Calculated properties

Crystal, Space group, System, Functional, 50% quantile of the κ_L-weighted phonon frequency distribution for a 100 nm grain size [cm^-1], 90% quantile of the κ_L-weighted phonon frequency distribution for a 100 nm grain size [cm^-1]
rhombohedral MgMnGa2O6, R3, T = 600 K, r²SCAN+U, 101, 261
SrLaMgTaO6, Pc, at 300 K, DFT (r2SCAN), 60, 315
hexagonal ordered W0.25Mo0.75TeS, P-6m2, T = 300 K, r²SCAN+rVV10, 93, 145
spinel CaY2S4, -, T = 600 K, r²SCAN+rVV10, 51, 161
tetragonal ordered Mg0.25Cd0.25Zn0.5O, I-42m, T = 300 K, DFT (r2SCAN), 70, 166
monoclinic BaSrRhO3, C2/m, T = 600 K, DFT (r2SCAN), 71, 237
monoclinic NaSi, C2/c, T = 300 K, DFT (r2SCAN), 42, 137
GeSiAsP, P3m1, at 600 K, r²SCAN+rVV10, 86, 182
GaAlSe3, Cc, at 600 K, r²SCAN+rVV10, 45, 97
Ca5MnP4, Cm, at 300 K, DFT (r2SCAN), 56, 204
Sr3Y(BO3)3, R-3, at 300 K, DFT (r2SCAN), 46, 227
RbSn4S8, C2/m, at 300 K, r²SCAN+rVV10, 70, 148
cubic Mg6TiO8, Fm-3m, T = 600 K, DFT (r2SCAN), 140, 392
rhombohedral Ag3VSe3S, R3m, T = 300 K, r²SCAN+rVV10, 22, 54
pseudowollastonite-type BaGeO3, -, T = 600 K, DFT (r2SCAN), 45, 141
trigonal ordered LiNbSe0.5S1.5, P3m1, T = 600 K, DFT (r2SCAN), 125, 165
monoclinic Mn2V3O8, C2/m, T = 300 K, r²SCAN+U, 84, 260
hexagonal Dy3CuSiS7, P6_3, T = 600 K, DFT (r2SCAN), 43, 113
orthorhombic SrCaZnSbAs, Cmc2_1, T = 300 K, r²SCAN+rVV10, 58, 122
Zn2Ge3O8, C2/m, at 300 K, DFT (r2SCAN), 87, 293
orthorhombic CoPdPt2O6, Cmmm, T = 300 K, r²SCAN+U, 125, 315
LaZnSbO, P4/nmm, at 600 K, DFT (r2SCAN), 61, 329
tetragonal MnTiGeO6, P4_2nm, T = 600 K, r²SCAN+U, 134, 332
YWN3, Pm, at 600 K, DFT (r2SCAN), 93, 404